HfTiBr6 (space group P-31m), Se substituting for Br, 5.56% Se / r2SCAN+D3(BJ) / total spin magnetic moment of the cell: 2.993 μ_B / maximum atom-resolved spin moment: 1.446 μ_B
Ti2In5, (100) film, about 10 Å thick, with Cd for the outermost In / optB86b-vdW (remark: doubtful) / density of states within about 0.2 eV of the Fermi energy: 0.981 states/eV per atom
HfTa₂MoC₄ (space group I4̄m2), Sn on the Ta site (Sn(Ta)) (site 1 of 2), x_Sn = 10% / DFT (r2SCAN) / unit-cell edge length a: 4.495 Å / lattice constant c: 8.983 Å / average distance from the impurity site to the 6 nearest atoms: 2.284 Å / ΔV_atom/V_atom: 1.130 %
CoPd₃ (space group P4/mmm), (110) surface plane, d_slab = 5.7 Å / hybrid DFT (HSE06) / net magnetic moment μ: 0.82 μB/atom
BaCo₆As₄ (space group I4/mmm) / DFT-PBEsol / unit-cell edge length a: 3.772 Å / lattice constant c: 23.51 Å / crystal density: 7.848 g/cm3 / avg. NN distance rNN: 2.378 Å / minimum distance between any two atoms: 2.278 Å
Zr2Si2TeSe (space group P4mm) / DFT-PBEsol / enthalpy of formation: -1.02 eV per atom
Pt₉Pd₂Zn (space group P4/mmm), neutral vacant Pt site (Va(Pt)) (site 3 of 4), pure-element reservoirs, 48-atom supercell / SevenNet-l3i5 (machine-learned potential) / E_f: 0.91 eV
CsZnInP₂ (space group C2/m), (010) surface plane, d_slab = 6.2 Å / HISS / ionization potential: 4.12 eV
V2PtSi2 (space group P4/mbm), Mo substituting for V, 1 in 12 / rMS-RPBEl / density of states within about 0.4 eV of the Fermi energy: 0.693 states/eV per atom
La₈Ge₅Sb (space group I4̄), neutral La self-interstitial (Laᵢ), pure-element reservoirs, 28-atom supercell / r2SCAN+SOC (remark: doubtful: it includes the strain energy of another functional's geometry) / E_f: 1.97 eV
chalcopyrite copper gallium diselenide, Mo on the Cu site (Mo(Cu)), site fraction 1/8 / vdW-DF3-opt2 / theoretical gap between the highest occupied and lowest unoccupied levels: 0.000 eV
SnPt₃Se₈ (space group C2/m), neutral vacant Se site (Va(Se)) (site 3 of 4), pure-element reservoirs, 24-atom supercell / r2SCAN+SOC (remark: doubtful: it includes the strain energy of another functional's geometry) / E_f: 2.08 eV